Simulation summary

Task: estimate the DFT-HSE06 result for the (100) surface of KSnH [Ama2] (11.7 Å film).
Answer: electron affinity 2.53 eV

Task: estimate the DFT-HSE06 result for a (100)-oriented GeHfO4 surface [P4/nbm, #125] (slab thickness = 12.7 Å).
Answer: electron affinity 3.22 eV

Q: What does WC give for a (10-10)-oriented Br6Cs2MnSr surface [P-3m1, #164] (slab thickness = 6.7 Å)?
A: The electron affinity is 2.68 eV.

Task: estimate the DFT-PBEsol result for a neutral sulfur vacancy (V_{S}) (site 1 of 2) in a sheet of HfS6SnTi (supercell of 36 atoms).
Answer: electron affinity 5.63 eV

Q: What does DFT-PBEsol give for a (001)-oriented Ba4Bi2S surface [C2/m, #12] (slab thickness = 8.4 Å)?
A: The electron affinity is 2.55 eV.

Q: What does sX-LDA give for a (10-11)-oriented Br3CsSr surface [R-3, #148] (slab thickness = 13.4 Å)?
A: The electron affinity is 2.10 eV.

Q: What does rVV10 give for a two-dimensional crystal of Mo2SeTe3 [P2/m, #10] (layer count 4)?
A: The electron affinity is 4.32 eV.

Q: What does DFT-HSE06 give for a (11-20)-oriented CrLa2O6Zn surface [R-3, #148] (slab thickness = 5.5 Å)?
A: The electron affinity is 2.84 eV.

Task: estimate the r²SCAN-L result for a (100)-oriented AsCsF4 surface [C2, #5] (slab thickness = 19.0 Å).
Answer: electron affinity 1.88 eV

Task: estimate the HSEsol result for a two-dimensional crystal of I2La2Sn [P-3m1, #164] (layer count 3).
Answer: electron affinity 4.25 eV

Q: What does DFT-PBEsol give for a (010)-oriented Ga2In3P3Sb2 surface [Cm, #8] (slab thickness = 8.4 Å)?
A: The electron affinity is 4.00 eV.

Task: estimate the DFT-PBEsol result for the (10-10) surface of Ga5AlN3As3 [P31m] (10.7 Å film).
Answer: electron affinity 4.30 eV

Q: What does r²SCAN+D3(BJ)-ATM give for a (110)-oriented Nb2Te3 surface [P21/m, #11] (slab thickness = 9.5 Å)?
A: The electron affinity is 3.64 eV.

Q: What does DFT-PBEsol give for the (100) surface of BeCu2Br4 [I-42m] (11.2 Å film)?
A: The electron affinity is 3.41 eV.

Task: estimate the DFT-HSE06 result for a (010)-oriented CuInY4 surface [P21/m, #11] (slab thickness = 3.5 Å).
Answer: electron affinity 2.72 eV

Q: What does HSEsol give for a (100)-oriented BrHSTl2 surface [P21/m, #11] (slab thickness = 6.0 Å)?
A: The electron affinity is 2.54 eV.